First-principles data

r2SCAN meta-GGA gives Ar diffusion along the coincidence interface of Rh(111) with Ti-terminated TiN(111) (matched at 16:13 surface cells, rotated by 13.9°, TiN strained by -0.4% and -0.4%) (remark: this method missed its lab check; an idealized interface) an energy of the substitutional Ar above the most stable state of Ar there of 0.00 eV and an energy of the pair of substitutional Ar and a vacancy on Rh sites above the most stable state of Ar there of 0.23 eV.